Computed values

trigonal NaCaYF6 (P3, trigonal), neutral fluorine self-interstitial, 27-atom simulation cell
functional: DFT-PBEsol
max. displacement of host atoms: 1.181 Å

trigonal Au6CuInSn8 (P-3m1, trigonal), neutral gold self-interstitial, 48-atom simulation cell
functional: DFT (r2SCAN)
max. displacement of host atoms: 0.384 Å

monoclinic HfSeTe (C2/m, monoclinic), neutral interstitial hydrogen atom, 36-atom simulation cell
functional: r²SCAN+D3(BJ)
max. displacement of host atoms: 0.135 Å

rhombohedral RuGaF6 (R-3, rhombohedral), neutral fluorine self-interstitial, 32-atom simulation cell
functional: DFT (r2SCAN)
max. displacement of host atoms: 0.775 Å

triclinic La4RuGa2 (P1, triclinic), neutral antisite ruthenium on the lanthanum sublattice (site 4 of 8), 28-atom simulation cell
functional: DFT-PBEsol
remark: doubtful: a reported test of magnetic order or of stability may not show what is said of it
max. displacement of host atoms: 1.882 Å

tetragonal Y5RuIn4 (P4/mmm, tetragonal), neutral indium vacancy defect (12-fold site), 40-atom simulation cell
functional: DFT (r2SCAN)
max. displacement of host atoms: 0.152 Å

monoclinic Hf2Sn2S5Te3 (Cm, monoclinic), neutral tin self-interstitial, 36-atom simulation cell
functional: DFT (r2SCAN)
max. displacement of host atoms: 0.356 Å

K2CdSn (Cmcm), neutral Cd interstitial, 32-atom cell
functional: DFT (r2SCAN)
max. displacement of host atoms: 1.123 Å